| crystal | space group | system | method | result |
|---|---|---|---|---|
| AuAgCs2Cl6 | No. 139 | fluorine dopant on a chlorine site (FCl) (next to 1 Ag), 1-in-24 replacement | r2SCAN | unit-cell parameter a 7.307 Å; unit cell dimension c 11.08 Å; ⟨dNN⟩ at the dopant site 2.090 Å; relative change in volume per atom -1.255 % |
| AlNb2TaB8 | No. 191 | carbon dopant on a boron site (CB) (site 2 of 2), 1-in-32 replacement | r2SCAN+SOC | electronic DOS in a window of about ±0.4 eV centered on the Fermi energy 0.253 states/eV per atom |
| BiCu2In2Sb | No. 115 | - | PET-OMat-S (machine-learned potential) | E_mix (ref. InCuSb and InCuBi, both F-43m) 0.209 meV per atom |
| disilicon carbide | No. 10 | (110) surface, 7.7 Å slab | r2SCAN | electronic DOS in a window of about ±0.2 eV centered on the Fermi energy 0.188 states/eV per atom |
| CuAg5Sc6 | No. 71 | - | GAM | electronic DOS in a window of about ±0.4 eV centered on the Fermi energy 1.232 states/eV per atom |
| TaTi2ZrN4 | No. 10 | antimony dopant on a tantalum site (SbTa), 1-in-4 replacement | r2SCAN | unit-cell parameter a 5.378 Å; b-axis lattice constant 3.108 Å; unit cell dimension c 5.395 Å; average distance from the dopant site to its 6 nearest neighbors 2.257 Å; relative change in volume per atom 2.192 % |
| Al4Ti2Hf | No. 139 | (101) surface, 12.4 Å slab | r2SCAN+SOC | WF 4.49 eV |
| In3AuSr2 | No. 8 | neutral vacancy on the indium sublattice (VIn) (site 2 of 3), relative to the pure elements, supercell of 24 atoms | r2SCAN | energy of formation 1.53 eV |